Simulation summary

compound; space group; case; method; remark; result
AlIn5As6; P31m; -; B1WC; -; computed energy band gap 0.8 eV
orthorhombic MnNiSeS; Pmm2; +1% [010] uniaxial strain; PBEsol+DMFT; -; "max. long-lived d moment (PM state) 1.450 μB; largest instantaneous d-shell magnetic moment 2.507 μB; m*/m_band 2.198"
Mg2BeCo5B2; P4/mbm; -; GGA-PBE; -; "lattice parameter a 8.610 Å; length of lattice vector c 2.731 Å"
trigonal Zr₂TiSn₂Se₁₀ (zirconium titanium tin selenide); P3m1; -; PET-MAD-S 1.6+D3(BJ) (machine-learned potential); -; mean atomic volume 25 Å^3/atom
pyrite-type GeN₂; -; -; HSE; -; computed energy band gap 3.9 eV
orthorhombic La₂YBiTe₂ (lanthanum yttrium bismuth telluride); Imm2; -2.4% [001] uniaxial strain; TM; -; density of states within about 0.2 eV of the Fermi energy 0.552 states/eV per atom
UFe4Si4; I4/m; -; PBEsol+SOC; "not the ground state; doubtful"; net magnetic moment μ 0.1 μB/atom
rhombohedral AuAgNi₂In intermetallic; R3m; -; r²SCAN; -; mean atomic volume 16 Å^3/atom